Simulation summary

## Cs₂ZnGeTe₄ (I4̄2m, no. 121)
GGA-PBEsol results
remark: doubtful
direction-averaged optical dielectric constant: 7.533
long-wavelength refractive index n∞ averaged over polarisation directions: 2.745

## CaZnAsH (R-3m), on the lattice of CaZnPH
N12 results
calculated band gap: 0.6 eV

## Zr3HfN2 (Amm2), on the lattice of Zr3TiN2
GGA-PBEsol results
DOS within ~0.2 eV of EF: 0.504 states/eV per atom
direction-averaged Drude plasma frequency: 4.189 eV
direction-averaged ρλ: 13.05 10⁻¹⁶ Ω m²

## InAl₂N₃ (P3̄m1, no. 164), at 9 GPa
r²SCAN results
a: 2.966 Å
cell length c: 7.372 Å
ρ_calc: 6.234 g/cc
average nearest-neighbor distance ⟨dNN⟩: 2.071 Å
minimum first-shell distance around N: 2.031 Å
maximum first-shell N–neighbour separation r_max: 2.244 Å

## La₂PdIrAl₄ (Amm2, no. 38)
GGA-PBEsol results
DOS within ~0.2 eV of EF: 0.744 states/eV per atom
shear modulus (VRH average): 29.25 GPa
polycrystalline Young's modulus (Hill): 78.17 GPa
Poisson's ratio νH in the Hill approximation: 0.336
polycrystalline longitudinal sound velocity: 4.129 km s⁻¹
polycrystalline transverse sound velocity: 2.051 km s⁻¹

## TiTa₂Ge₆ (C222, no. 21)
r²SCAN results
volume: 16 Å³/atom

## BaTl₂As₂ (R3̄m, no. 166)
LDA results
remark: doubtful: it includes the strain energy of another functional's geometry
enthalpy of formation: -0.4 eV per atom

## Hf6Mo3TlIn2 (Cmmm)
LAK results
remark: doubtful: it includes the strain energy of another functional's geometry
enthalpy of formation: -0.1 eV per atom

## NbRhAu (I4mm, no. 107)
revTPSS results
remark: doubtful: it includes the strain energy of another functional's geometry
enthalpy of formation: -0.3 eV per atom

## HfTeH2 (R3m)
GGA-PBEsol results
remark: without LO-TO splitting
maximum zone-center phonon frequency (no LO-TO splitting): 1296 cm^-1

## In₃GaTe₄I₄ (P1, no. 1)
r²SCAN+D3(BJ) results
K0: 14 GPa

## KTlO₂ (P3̄m1, no. 164)
GGA-PBEsol results
lowest optical phonon frequency at Γ (imaginary shown as negative): 68.73 cm^-1